Crystal	Space group	System	Theory	Remark	Result
ordered Hf0.5Zr0.5O2	Pc, #7	interstitial O (O_i), net spin 0 μB at charge +2 and 1 μB at charge +1, in a metastable form at charge +2	HSE	one charge is never the lowest (negative U); the host also self-traps holes; such energies were too low in their lab check	optical ionization energy (vertical) for hole detrapping from charge +2 4.67 eV
Ru2Al3	I4/mmm	S trapped at a vacancy of Al, the lowest of the inequivalent Al sites, S next to 4 Ru and 5 Al, including the vacancy's formation, S taken from S2 gas, removed Al referred to the pure element	r²SCAN	not checked against measurements	energy of solution ΔE_sol (ZPE not included) 0.25 eV; heat of solution with zero-point correction 0.29 eV
monoclinic ZrO2	P21/c	Mg on Zr's site next to a vacancy of O, charge -1, spin 1/2, on the O site with 3 Zr at a mean 2.09 Å, about C1 symmetry, nucleus: Mg with 6 O at 2.04 to 2.36 Å, part of the defect, 4.22 Å from the atom with the most spin	HSE	-	²⁵Mg NQCC 7.95 MHz; ηQ 0.08; Voronoi atomic spin population ρ 0.052 electrons; atomic s spin population ρs (PAW sphere) 0.001 electrons; p-projected spin magnetization within the atom's PAW sphere 0.001 electrons; integrated d spin density inside the atomic PAW sphere 0.001 electrons
(111)-oriented bixbyite In2O3 with a hydroxylated surface (bridging OH: 3.4 nm⁻²)	-	band of the O-H stretch of weakly hydrogen-bonded OH bonded to three In (one mode per cell) at the reacting site after the step O-H* + HfCl4 → O-HfCl3* + HCl, 1.8 nm² cell	GGA-PBEsol	not checked against measurements; the product may have lower forms	infrared intensity per cell for polarization perpendicular to the surface 150 km/mol
non-crystalline In–Ga–Zn oxide with [In]:[Ga]:[Zn] = 2:3:1	-	O atom (bonded to 2 In and 1 Ga; 2.82 Å from the defect) at an O vacancy holding one H (charge -1; as H on metal; the missing O was bonded to 2 In, 1 Ga and 1 Zn; nearest metals In at 1.7 Å, Zn at 2.2 Å, Ga at 2.3 Å, In at 3.1 Å and Ga at 3.4 Å)	r²SCAN	not checked against measurements; a learned potential made the glass; it may ionize in a larger cell; metals trap two of the electrons, and in HSE06 such forms are almost never as stable as charge +1; without the cell's charged background, about 0.2 eV higher per unit of positive charge; with the core hole its sign may differ	initial-state O 1s core-level binding energy shift relative to the O average in the defect-free film 0.00 eV; initial-state O 1s core-level binding energy shift relative to the same atom in the defect-free structure 0.14 eV
amorphous InZnO_x (In/Zn = 1/3)	-	Zn atom (bonded to 4 O; 3.66 Å from the defect) (the higher in coupling of 2 such) at interstitial H (charge +1; as a hydroxyl; nearest metals Zn at 2.3 Å, Zn at 2.4 Å, Zn at 2.5 Å, Zn at 2.8 Å and In at 3.3 Å)	r²SCAN	such values missed their lab check; a learned potential made the glass; includes a lasting rearrangement of the glass	QCC C_Q for Zn-67 24.1 MHz; asymmetry parameter η of the electric field gradient tensor 0.17
Ta(CH3O)4(HCHO) + NH3 abstraction channel of the gas-phase Ta(CH3O)5 + NH2 reaction	-	-	ωB97X-D3(BJ)	-	molar activation entropy from infinitely separated reactants along the doublet reaction path at 1 bar and 298 K -165.6 J/(mol K); change in zero-point energy on going from the free reactants to the doublet transition state 3.5 kJ mol⁻¹
otherwise H-covered Si(110)	-	reaction SnCl4(g) → SnCl3* + Cl* (dissociative adsorption) at two top atoms that face each other across a trough (bare Si and bare Si), 1.25 nm² cell	rev-vdW-DF2//r²SCAN+rVV10	not checked against measurements	energy of reaction, from isolated reactants to product -3.15 eV
single Cu atom on free-standing monolayer 1H-WSe2 with a single W vacancy	-	at the transition state for passing through	r²SCAN+rVV10	-	z − z_mid, with z_mid the mid-plane of the sheet 0.00 Å
clean MgO(100)	-	N atom (bonded to 2 C and Zr) of intact adsorbed Zr(NMe2)4, coverage 0.71 per nm²	PBEsol ΔSCF on r²SCAN+rVV10 geometries	not checked against measurements	binding-energy shift of the N 1s photoelectron peak relative to the N site bonded to 2 C and Zr in the gas-phase TDMAZ precursor -0.93 eV
clean TiN(100)	-	Cl atom (bonded to Si, and to Ti of the surface; Cl-Si 2.35 Å, Cl-surface Ti 2.52 Å; one of 2 alike) of intact adsorbed SiMeCl3, coverage 0.86 per nm²	RPBE ΔSCF on r²SCAN+rVV10 geometries	its lab check passed, but had no case like this; at best metastable, as a reacted form is lower	Cl 2p3/2 binding energy (referenced to the Fermi level, calibrated to one measured line) 199.49 eV
(0001)-oriented beta-Si3N4 with surface concentrations of 6.0 NH2/nm2 and 6.0 NH/nm2	-	reaction N-SiH3* + N2H4 → N-SiH2(NHNH2)* + H2 (co-reactant's ligand exchange; following N-H* + SiH3(NiPr2) → N-SiH3* + HNiPr2; the grafted Si is bonded to one NH of the surface), 1.50 nm² cell	r²SCAN+rVV10	the saddle covers only a later part of the step	zero-point vibrational energy (ZPVE) correction to the barrier from the adsorbed state -0.09 eV; ΔE_ZPE of the TS, referenced to infinitely separated reactants -0.05 eV
rutile MgF2	-	substitutional Br impurity at the F site (Br_F), in the growth that favours it most, with chemical potentials relative to the elements of -2.57 eV for Br and -5.76 eV for F	r²SCAN with HSE06 band edges	an unsure finite-size correction; not checked against measurements	E_f(q = +4, EF = E_VBM) -2.98 eV; E_f(q = +3, EF = E_VBM) -2.44 eV; E_f(q = +2, EF = E_VBM) -1.68 eV
alpha-Al2O3	R-3c, #167	complex formed by a substitutional Zn impurity at the Al site and the H interstitial (Zn_Al–H_i), charge +1, spin 1/2, about C1 symmetry, nucleus: Al with 6 O at 1.83 to 2.11 Å, 1.98 Å from the atom with the most spin	PBEsol on HSE06 geometries	the isotropic part lacks core polarization	²⁷Al Fermi contact coupling A_iso -10.2 MHz; axial part b of the aluminum-27 hyperfine interaction (A∥ = A_iso + 2b) 0.53 MHz
a-SiO_x with x = 1.5 (simulation cell: Si44O66)	-	reaction Si-O + H2 → Si-H + H-O of one molecule with one Si-O bond, at one 1.66 Å bond picked for a low transition state, with the attacked Si bonded to 3 O and 1 Si, and the leaving O to 2 Si at an angle of 121° to the bond	r²SCAN+rVV10	the glass is a bond-switching model	ZPE correction to the energy of the unreacted molecule next to the bond (relative to the free gas and bare glass) 0.07 eV; change in zero-point energy from the isolated gas molecule and empty glass to the transition state 0.08 eV; change in zero-point energy on reaction (from the free molecule and the empty glass) 0.23 eV
Pt(111) with one fcc-bound O atom per four top-layer Pt atoms (2×2 periodicity)	-	surface Pt atom (bonded to 9 Pt, and to Ru of the adsorbate; 0.8 Å below the adsorbate-free surface's top heavy atom) beside the adsorbed product of the step RuCp2 → C10H9Ru* + H* (RuCp2 dissociates at a C-H bond of a ring), coverage 0.94 per nm²	PBEsol ΔSCF on r²SCAN+rVV10 geometries	its lab check passed, but had no case like this; the program warned about the relaxation's electronic state; the product may have lower forms	Pt 4f7/2 binding energy (referenced to the Fermi level, calibrated to one measured line) 70.82 eV; ΔEB(Pt 4f7/2) relative to the substrate line -0.25 eV
rutile GeO2	P4_2/mnm, #136	substitutional N impurity at the O site (N_O), net spin 0 μB at charge +3 and 1 μB at charge +2	HISS	it has rearranged away from the named sites; one charge is never the lowest (negative U); the same atoms are lower as another defect; a lower electronic state was found; one vibration describes it poorly; such values missed their lab check	mean number of phonons emitted (Huang–Rhys factor) on relaxing in charge state +3 from the charge +2 geometry 44; ħΩ (charge +3, +3/+2 configuration coordinate) 56 meV; ħΩ (charge +2, +3/+2 configuration coordinate) 44 meV
elementary step CHCCH(O)CHCCH* + O* → CHCCHCH(O)CC* + OH* on Rh(100)	-	-	rev-vdW-DF2	this method missed its lab check	reaction barrier referenced to the separately adsorbed reactants 1.49 eV
gas-phase dissociative electron attachment e⁻ + Cu(acac)(thf) → Cu(thf) + acac⁻	-	acac: acetylacetonato, thf: tetrahydrofuran	r²SCAN-D4//ωB97X-D3(BJ)	not checked against measurements	thermochemical onset at 0 K 1.31 eV
a regular Ga-O bond near the interface of amorphous SiO2 on β-Ga2O3(-201)	-	0.0 Å into the β-Ga2O3 from interface 1, total charge 0, reaction: Ga-O + NH3 → Ga-NH2 + H-O	r²SCAN + harmonic transition-state theory	one path at one site in one model; only H's modes are counted, with one too many at the saddle; no tunnelling; not checked against measurements	forward-rate isotope ratio, H over D, at T = 125 °C 1.1; forward-rate isotope ratio, H over D, at T = 400 °C 1.0; reverse H/D kinetic isotope effect at 125 °C 1.0; reverse H/D kinetic isotope effect at 400 °C 1.0
Ni interstitial in a-Al3O3N	-	charge 0, mean over cells' lowest sites	r²SCAN	this method missed its lab check; a learned potential made the glass	shortest interatomic distance from Ni 1.88 Å
C	Fd-3m	interstitial Li, neutral, 1 unpaired electron, 1e20 defects/cm³, 300 K, relaxation-time approximation	HSE06 (partly with r²SCAN force constants) + T-matrix and Boltzmann transport	the same calculation in r2SCAN missed its lab check; leaves out scattering by the defect's spin or reorientation; from a small supercell, whose images affect the defect strongly	50% accumulation frequency of the lattice thermal conductivity 7.0 THz; phonon mean-free-path threshold below which 50% of heat conduction occurs 1600 nm
single Bi adatom on clean Ge(100)-p(2×2) with buckled dimers	-	unreacted with the surface	GGA-PBEsol	the same calculation in r2SCAN+rVV10 missed its lab check; may include a change of the surface itself	binding energy relative to the free atom (positive = bound) 2.62 eV
Cu interstitial near the amorphous Al2O3/amorphous InGaZn4O7 interface	-	1.8 Å into the amorphous Al2O3 from interface 1, bonded to 4 O at charge +3, bonded to 4 O at charge +1	HSE	one site in one model; the glass itself may hold the carrier; not converged with the cell's size; this method missed its lab check; includes rebonding	E − EV of amorphous InGaZn4O7 for the vertical +3 → +2 transition 1.55 eV; E_rel (q: +3 → +2, after the vertical transition) 1.32 eV; mass-weighted atomic displacement on charge capture or emission, ΔQ (+3/+2) 5.4 amu^½ Å